Computed values

orthorhombic Mg5Si3 (space group Fmmm) by vdW-DF3-opt2 → density of states within about 0.4 eV of the Fermi level 0.341 states/eV per atom
hexagonal Nb3S4 (space group P63/m) by PET-MAD-S 1.6 (machine-learned potential) → volume 19.6 Å³/atom
monoclinic S10Sn2Ti2V (space group C2/m), two-dimensional structure, layer number N = 1 by HSEsol (remark: doubtful: this k-mesh is coarse for a metal) → electron affinity 5.94 eV
AlB2-type B2Mg, Ru-for-Mg substitution (Ru_Mg), substituted fraction x = 1/18 by vdW-DF3-opt1 → density of states within about 0.4 eV of the Fermi level 0.235 states/eV per atom